First-principles data

gaseous Si2Br6⁻, doublet, anion of: hexabromodisilane
functional: ωB97X-D3(BJ)
Si-Br bond length (min.): 2.252 Å
longest Si–Br bond distance: 2.316 Å
r(Si-Si): 2.374 Å